Simulation summary

A Ni atom occupying a Zr lattice site in t-ZrO2 was studied in r2SCAN meta-GGA (remark: this charge state isn't settled), where its r_min(Ni–O), charge state q = -4 equals 1.83 Å and its off-center displacement of Ni (charge state -4) equals 1.36 Å. Within r2SCAN-D4/SMD//B3LYP-D4, the aqueous cleavage of the Si-F bond of Si(OH)3-F by HO2⁻ (keeping its O-O bond) (1 M etchant, 3 more waters treated explicitly, associative channel) (remark: this method missed its lab check; the change with temperature is unreliable) is found to have a common logarithm of the transition-state theory (TST) rate per bond per second in 1 molar etchant at 80 °C of 8.0. Within r2SCAN meta-GGA, Zr5RuSb3 [P63/mcm] (r2SCAN structure) is found to have a ballistic conductance per unit area across the (0001) plane of 0.468 ×10¹⁵ S/m², a ballistic conductance per unit area across the (10-10) plane of 0.310 ×10¹⁵ S/m², a ballistic conductance per unit area across the (11-20) plane of 0.312 ×10¹⁵ S/m² and a ballistic conductance per unit area across the (10-11) plane of 0.422 ×10¹⁵ S/m². the product complex of the gas-phase protolysis MoH2Cp2 + N2H4 → MoH(NH2NH)Cp2 + H2 (multiplicity: singlet) was studied in ωB97X-D3(BJ), where its interatomic distance for the H-H bond made in the reaction equals 0.77 Å and its Mayer bond index for the H-H bond formed by the reaction equals 0.94. Within rev-vdW-DF2//r2SCAN+rVV10, the etch reaction LaF3(s) + 3 CH4(g) → La(CH3)3(g) + 3 HF(g) of crystalline LaF3 [P-3c1] (remark: only r2SCAN+rVV10 has a lab check's verdict) is found to have an overall energy of reaction per atom etched of 12.38 eV. scandium ruthenium germanide (ScRuGe) [P-62m] (r2SCAN lattice parameters and atomic positions) was studied in DFT (PBEsol), where its mean Fermi velocity v_F equals 4.28 ×10⁵ m/s. An interstitial H atom complexed with an O interstitial in indium gallium zinc oxide (InGaZnO4) [P2/m] (Ga and Zn ordered in rows, charge +1, C1 symmetry, local vibrational mode: the highest of 4, mainly a stretch of O-H) was studied in r2SCAN meta-GGA (remark: rough, as the stretch pulls hard on its neighbours), where its H→D isotope shift of the defect's harmonic vibrational frequency equals -897.2 cm-1, its ν(H)/ν(D) (harmonic, H → D at the defect) equals 1.375 and its change in harmonic vibrational frequency on ¹⁸O labelling of one ¹⁶O lying 0.99 Å from the H of the defect equals -10.2 cm-1. Within HSE06 on r2SCAN geometries, an In atom (neighbours O at 2.15, 2.15, 2.22, 2.33 and 2.44 Å; H at 1.91 Å; nearest metal Zn at 3.16 Å; 1.91 Å from the defect) at interstitial H (charge -1; as H on metal; nearest metals In at 1.9 Å, In at 2.1 Å, In at 3.6 Å, In at 3.7 Å and In at 3.8 Å) in a-In-Zn-O (cation ratio In:Zn = 2:1) (remark: such values missed their lab check, which had only other elements; a learned potential made the glass; usually not the lowest form at this charge) is found to have a quadrupole coupling constant C_Q of ¹¹⁵In of 261 MHz and an EFG asymmetry parameter η of 0.39. atomic F adsorbed on InP(100)-(2×2), ending in P dimers with one H each (coverage of 0.72 nm⁻²) was studied in r2SCAN+rVV10 (remark: a bond of the surface opens), where its d_min(F_ads-In_surf) equals 2.18 Å. Within r2SCAN+rVV10, an isolated Cu adatom on Mo(110) with 25% Pt in the top layer (remark: this method missed its lab check on metal adatoms; the added element's arrangement is assumed) is found to have an adsorption energy relative to the free atom (negative = bound) of -3.764 eV. Within r2SCAN + a Boltzmann size-effect model, Pt2CdZn [P4/mmm] ((101) top surface, current in that plane and perpendicular to [010], single crystal with fully diffuse surfaces) (remark: not checked against measurements; its bulk resistivity comes from a calculation that missed its lab check) is found to have an electrical resistivity as a 5 nm thin film at 295 K of 8.68 uOhm cm, an electrical resistivity as a 10 nm thin film at 295 K of 6.14 uOhm cm and an electrical resistivity as a 20 nm thin film at 295 K of 4.67 uOhm cm. Hf2Pt3 [I4/mmm] (r2SCAN structure) was studied in DFT (PBEsol) (remark: the lattice has imaginary phonons at 295 K in one or more functionals), where its resistivity–mean free path product for transport along a, constant-λ approximation equals 11.8 ×10⁻¹⁶ Ω m², its c-axis ρ₀λ figure of merit in the constant-mean-free-path approximation equals 17.7 ×10⁻¹⁶ Ω m² and its ρ_0λ from the directionally averaged conductivity in the constant-mean-free-path approximation equals 13.2 ×10⁻¹⁶ Ω m². Within r2SCAN+rVV10, (ethylcyclopentadienyl)(pyrrolyl)ruthenium adsorbed on a full inhibitor layer of acetic acid (bound by AcOH → C2H3O2* + ½ H2; 7.6 per nm²), less one molecule per cell, on clean Ru(0001) surface (1.57 nm² periodic slab model) (remark: not checked against measurements) is found to have a molecular adsorption energy (negative if bound) of -0.63 eV. Within CCSD(T)//ωB97X-D3(BJ), the gas-phase dissociative electron attachment e⁻ + SiF(NHMe) → SiF⁻ + NHMe (remark: not checked against measurements) is found to have a thermochemical threshold E_th(0 K) of 3.59 eV. the aqueous cleavage of the Si-F bond of Si(OSiH3)3-F (a cluster model of fluorinated SiO2) by OH⁻ (1 M etchant, 3 more waters treated explicitly, associative channel) was studied in LC-ωPBE-D3(BJ)/SMD//B3LYP-D4 (remark: this method missed its lab check; the change with temperature is unreliable; rough, as its top isn't a saddle), where its common logarithm of the transition-state theory (TST) rate per bond per second in 1 molar etchant at 80 °C equals 4.2. Within HSE06-D3(BJ)//r2SCAN+rVV10, the etch step (*NH)2(*O)SiF + H(g) → (*NH)(*O)SiHF + *NH• (H• breaking the Si-N back bond, from the Si side; NH in place of two of the site's O neighbours) on α-cristobalite SiO2(101) with 4.9 single silanols per nm² (1.63 nm² cell) (remark: not checked against measurements; the product is barely a minimum) is found to have a reaction energy from the separated reactants to the product of 1.28 eV. Within HSE06 on r2SCAN geometries, an In atom (neighbours O at 2.07, 2.09, 2.11, 2.13 and 2.36 Å; nearest metal In at 3.26 Å; 1.96 Å from the defect) at an O vacancy holding one H (charge 0; as H on metal; the missing O was bonded to 4 In; nearest metals In at 1.9 Å, In at 2.0 Å, In at 2.4 Å, In at 3.8 Å and In at 3.8 Å) in a-In-Ga-O (cation ratio In:Ga = 3:1) (remark: a learned potential made the glass; it may ionize in a larger cell; this form is never the stable one in HSE06) is found to have a s-projected atomic spin population (PAW sphere) of 0.018 electrons, an α minus β p-electron population in the atom's PAW sphere of 0.014 electrons and a l = 2 spin population in the atom's PAW augmentation sphere of 0.007 electrons. Ti-doped polar orthorhombic ZrO2 (Pca2₁) with Ti on 6.25% of cation sites (fully relaxed, one Zr30Ti2O64 SQS, uniform shift-across (SA) switching path through Pbcm, O passing through the cation planes) was studied in HSE06 on r2SCAN+rVV10 geometries (remark: not checked against measurements), where its ferroelectric switching barrier equals 150.4 meV per formula unit. acetone adsorbed on Si(100)-(2×1), with one H on each dimer atom (0.85 intact molecules per nm²) was studied in rev-vdW-DF2//r2SCAN+rVV10 (remark: not checked against measurements; at best metastable, as a reacted form is lower in r2SCAN+rVV10), where its adsorption energy (negative if bound) equals -0.33 eV. e + Co(CO)3(NO) → NO + Co(CO)3+ + 2e (dissociative ionization, gas phase) was studied in ωB97M-V//ωB97X-D3(BJ) (remark: not checked against measurements; far from the other functionals; spin-contaminated), where its thermochemical threshold E_th(0 K) equals 8.43 eV. Within PBEsol on rescaled r2SCAN geometries, migration of the O interstitial in RhAl intermetallic [Pm-3m] (remark: not checked against measurements) is found to have a migration energy for three-dimensional diffusion excluding zero-point energy of 0.16 eV and a ZPE-corrected 3D migration barrier (ZPE from r2SCAN) of 0.15 eV. A free-standing 0.76 nm thick (110) film of nickel silicide (NiSi2) [Fm-3m] (4-layer slab at 300 K, current in the [1-10] direction) was studied in RPBE on rescaled r2SCAN geometries (remark: not checked against measurements), where its ballistic conductance per unit width for a Fermi level shift of -0.2 eV equals 4.17 G₀/nm, its ballistic conductance per unit width for a Fermi level shift of -0.1 eV equals 4.42 G₀/nm, its ballistic conductance per unit width for a Fermi level shift of +0.1 eV equals 4.91 G₀/nm and its ballistic conductance per unit width for a Fermi level shift of +0.2 eV equals 5.12 G₀/nm. Within transition-state theory on r2SCAN+rVV10, CF3COOH adsorbed on bare (100) face of TiN (1.16 nm² periodic slab model) (remark: not checked against measurements) is found to have an Arrhenius E_des for intact molecular desorption at 250 °C of 1.66 eV, a log10 of the pre-exponential factor for molecular desorption in s⁻¹ at 250 °C of 18.3, a log10 k_des (k_des in s⁻¹) for desorption of the intact molecule at 150 °C of -1.4, a log10 k_des (k_des in s⁻¹) for desorption of the intact molecule at 250 °C of 2.4, a log10 k_des (k_des in s⁻¹) for desorption of the intact molecule at 350 °C of 4.9 and a log10 k_des (k_des in s⁻¹) for desorption of the intact molecule at 450 °C of 6.7. Within PBEsol on r2SCAN+rVV10 geometries, a free-standing (101) slab of polar orthorhombic (Pca21) HfO2 with 8 cation layers (polar axis along c, clean surfaces) (remark: not checked against measurements) is found to have an E_rel of the parent crystal (reference: bulk monoclinic P21/c) of 60.0 meV per cation. Within B3LYP-D4/C-PCM with no outer waters, the aqueous [PtCl(OH)(H2O)2] complex (SP-4 geometry, singlet spin state) is found to have a bond length d(Pt-Cl) of 2.296 Å, a Pt–O(hydroxide) bond distance of 1.978 Å and a Pt–OH₂ distance of 2.115 Å. the gas-phase dissociative ionization e⁻ + GeCl2(PH3) → GeCl(PH3) + Cl⁺ + 2 e⁻ was studied in B2GP-PLYP-D3(BJ)//ωB97X-D3(BJ) (remark: not checked against measurements), where its thermochemical threshold E_th(0 K) equals 16.78 eV. Within PBE0-D3(BJ)//ωB97X-D3(BJ), the gas-phase dissociative electron attachment e⁻ + LaCl2(OMe) → LaCl(OMe) + Cl⁻ (remark: not checked against measurements) is found to have a thermochemical threshold E_th(0 K) of 1.71 eV. Within rev-vdW-DF2, AlMe3 adsorbed on the bare palladium (111) surface (0.95 intact molecules per nm²) (remark: partly dissociated, with a bond stretched by over 18%) is found to have a d_min(Al_ads-Pd_surf) of 2.40 Å. the reaction Al(CH3CH(CH2)CH3)I2* → Al(CH3CH(CH2)CH3)I* + I* on Al-terminated Al3Ti(110) was studied in rev-vdW-DF2 (remark: this method missed its lab check; an adsorbate has partly split), where its E_a from the adsorbed reactant equals 0.05 eV. Within r2SCAN+rVV10, one NH3 molecule in organosilicate glass (SiCOH) with one methyl group to three Si (modelled as Si30C10O55H30) (remark: not checked against measurements; the glass is a bond-switching model; in some cells what the saddle joins is unconfirmed, or a lower path may be missing, or the top is approximate, as no saddle converged) is found to have an overall permeation barrier along the optimal minimum-energy path (MEP) through the glass, referenced to the isolated gas species (5-cell median) of 0.23 eV, an E_perm incl. ZPE (top of easiest path through the glass vs. free gas, median of 5 cells) of 0.31 eV, a median diffusion activation energy E_D (5 cells, maximum along the most favourable pathway through the glass, measured from the most stable site) of 0.74 eV and an activation energy for diffusion with ZPE correction (peak of the most favourable route through the glass, measured from the lowest-energy site, median across 5 cells) of 0.70 eV. N2O on clean NiAl(110) (coverage 1.08 per nm², reacted: split into N2 (on Ni) and O (on Al and Ni), 1 N-O bond opened) was studied in r2SCAN+rVV10 (remark: this method missed its lab check; other products may be lower), where its reactive adsorption energy E_ads vs. gas-phase adsorbate (more negative = stronger binding) equals -4.01 eV. Within HISS, defect complex V_O + 2 F near the heterointerface of an amorphous Al2O3 film on amorphous InGaZnO4 (2.0 angstroms inside the Al2O3 (amorphous) from interface 2) (remark: one site in one model; not checked against measurements) is found to have a −ΔE for the capture of 2 free F atoms, with q = 0 before and after capture of 11.73 eV.